First-principles data

Crystal; System; Theory; Remark; Smallest-magnitude principal value of the ¹⁷⁷Hf hyperfine tensor [MHz]; ¹⁷⁷Hf HFC principal value Aii (second largest in magnitude) [MHz]; ¹⁷⁷Hf HFC principal value Aii (greatest in magnitude) [MHz]
monoclinic HfO2; Ta_{Hf}-S_{O} pair, charge -1, spin 1, on the O site with 3 Hf at a mean 2.08 Å, about C1 symmetry, nucleus: Hf with 6 O at 2.03 to 2.26 Å and 1 S at 2.53 Å, 3.49 Å from the atom with the most spin; HSE06; "hardly checked against measurements for such a metal; the isotropic part lacks core polarization"; 16.0; 16.4; 17.5